Formula; Symmetry; System; Method; Remark; E_surf [J m-2]
trigonal ULi2N2 (11-20); P-3m1; 3.4 Å thick film; r2SCAN; -; 1.0
Fe2Co3Ni2; R3m; (11-20) surface, 4.9 Å film; r2SCAN+rVV10; doubtful: it includes the strain energy of another functional's geometry; 2.7
L12-ordered Cu3Ag (111); -; 6.4 Å thick film; EAM (force field); -; 1.1
tetragonal Al4Ta2Zr (101); I4/mmm; 8.4 Å thick film; r2SCAN; -; 2.1
rhombohedral Fe6ScGe4 (0001); R-3m; 13.1 Å thick film; vdW-DF2; "not the ground state; doubtful: it includes the strain energy of another functional's geometry"; 1.0
monoclinic Mo2Ta2C3 (001); C2/m; 10.4 Å thick film; HSE06; doubtful: it includes the strain energy of another functional's geometry; 2.4
orthorhombic Li2CsSb (100); Pmmn; 4.8 Å thick film; LDA; doubtful: it includes the strain energy of another functional's geometry; 0.5
tetragonal Ag2ScY3 (101); P4/mmm; 13.6 Å thick film; r2SCAN; -; 1.2
monoclinic Rb2Te5 (001); C2/m; 10.2 Å thick film; LDA; doubtful: it includes the strain energy of another functional's geometry; 0.2
rhombohedral Ni2PtGe4 (0001); R-3m; 16.9 Å thick film; PET-OMat-S (machine-learned potential); -; 1.1
ecandrewsite (zinc metatitanate); -; (10-11) slab, 12.5 Å thick film; rigid-ion Morse (force field); -; 1.7
tetragonal ZnAgY4 (110); P4/mmm; 12.5 Å thick film; vdW-DF3-opt2; doubtful: it includes the strain energy of another functional's geometry; 1.1
tetragonal Zr4ScN4 (001); I4/m; 4.5 Å thick film; r2SCAN; -; 1.6
orthorhombic TaYN2O (110); Pmc21; 6.3 Å thick film; HSE06; -; 1.3
orthorhombic Hg2CdSTe2 (100); Imm2; 6.7 Å thick film; SCAN+rVV10; doubtful: it includes the strain energy of another functional's geometry; 0.3
rhombohedral Al4NiLaGe2 (10-10); R-3m; 3.6 Å thick film; PBEsol; -; 1.5
orthorhombic Mo4WNb2 (100); Fmm2; 4.7 Å thick film; PET-OMAD-S (machine-learned potential); -; 3.3
cubic Sn4Ir4Ca3 (100); I-43m; 8.0 Å thick film; PBEsol; -; 1.4
hexagonal AlCrZrC (11-20); P-6m2; 4.6 Å thick film; MACE-MPA-0 (machine-learned potential); -; 2.0
tetragonal MgBaO2 (100); P4/nmm; 11.8 Å thick film; HISS; doubtful: it includes the strain energy of another functional's geometry; 1.0
tetragonal Ag3Ti2 (100); P4/nmm; 8.3 Å thick film; SevenNet-0 (machine-learned potential); -; 1.3
cubic InCuRhZr (110); F-43m; 6.8 Å thick film; r2SCAN; -; 1.5
monoclinic GaInP2 (010); Cm; 6.0 Å thick film; r2SCAN; -; 0.8
rhombohedral InSbSe2 (10-10); R-3m; 9.6 Å thick film; PBEsol; -; 0.4